Computed values

HSE06 hybrid DFT gives platinum replacing silicon (Pt(Si)) in α-quartz silicon(IV) oxide (space group P3221, trigonal) (charge +1, spin 1/2, about C2 symmetry, nucleus: Si with 4 O at 1.59 to 1.68 Å, 3.13 Å from the atom with the most spin, mean of 2 alike) (remark: the ground state is unsure; the isotropic part lacks core polarization) a ²⁹Si HFC Axx (principal value of smallest magnitude) of 1.60 MHz, a median-magnitude eigenvalue of A(²⁹Si) of 2.20 MHz and a largest-magnitude principal value of the ²⁹Si hyperfine tensor of 2.49 MHz.
HSE06 hybrid DFT predicts that the vacancy–hydrogen complex (v(Si)–H(i)) in 3C-carborundum (space group F-43m, cubic) (3C polytype, charge 0, spin 3/2, about C3v symmetry, nucleus: Si with 4 C at 1.85 to 1.90 Å, 1.85 Å from the atom with the most spin, mean of 3 alike) (remark: a state with opposed spins is lower; not HSE06's ground state; the isotropic part lacks core polarization) has a ²⁹Si HFC Axx (principal value of smallest magnitude) of 10.8 MHz, a median-magnitude eigenvalue of A(²⁹Si) of 10.9 MHz and a largest-magnitude principal value of the ²⁹Si hyperfine tensor of 11.3 MHz.
HSE06 hybrid DFT predicts that In on Si's site next to In on Si's site in diamond cubic Si (space group Fd-3m) (charge -1, spin 1/2, about D3d symmetry, nucleus: Si with 4 Si at 2.33 to 2.36 Å, 3.92 Å from the atom with the most spin, mean of 12 alike) (remark: the isotropic part lacks core polarization) has a ²⁹Si HFC Axx (principal value of smallest magnitude) of 0.38 MHz, a median-magnitude eigenvalue of A(²⁹Si) of 0.43 MHz and a largest-magnitude principal value of the ²⁹Si hyperfine tensor of 0.79 MHz.
HSE06 hybrid DFT gives the aluminum–vacancy complex (Al(Si)–v(N)) in sinoite (disilicon dinitride oxide) (charge -1, spin 1/2, about C1 symmetry, nucleus: Si with 1 O at 1.63 Å and 3 N at 1.70 to 1.72 Å, 5.81 Å from the atom with the most spin) (remark: the isotropic part lacks core polarization) a ²⁹Si HFC Axx (principal value of smallest magnitude) of -23.0 MHz, a median-magnitude eigenvalue of A(²⁹Si) of -23.2 MHz and a largest-magnitude principal value of the ²⁹Si hyperfine tensor of -29.3 MHz.
HSE06 hybrid DFT predicts that B on Si's site next to C on N's site in β-Si3N4 (space group P63/m) (charge +1, spin 1/2, on the N site with 3 Si at a mean 1.73 Å, about C1 symmetry, nucleus: Si with 3 N at 1.72 to 1.73 Å and 1 C at 1.88 Å, 1.88 Å from the atom with the most spin) (remark: the isotropic part lacks core polarization) has a ²⁹Si HFC Axx (principal value of smallest magnitude) of 31.6 MHz, a median-magnitude eigenvalue of A(²⁹Si) of 36.6 MHz and a largest-magnitude principal value of the ²⁹Si hyperfine tensor of 40.6 MHz.